DFT results

Q: What does SevenNet-l3i5 (machine-learned potential) give for Hg4ZnSe4Te (Imm2) (+1% biaxial strain in the (001) plane)?
A: The strain energy per atom is 0.710 meV atom⁻¹ and the average in-plane stress (σxx + σyy)/2 (tensile > 0) is 0.372 GPa.

Q: What does r2SCAN+D3(BJ) give for trigonal ZrSn3S5Te3 (P3m1)?
A: The enthalpy of formation is -0.63 eV atom⁻¹.